| Formula | Case | Theory | Length of the Ga-H bond before it breaks [Å] |
|---|---|---|---|
| mixed-dimer (2×4) reconstruction of otherwise bare GaP(001) | reaction H* → H(g) (desorption of a radical) at a surface Ga atom, a neighbouring P bears nothing, 2.36 nm² cell | r2SCAN+rVV10 | 1.55 |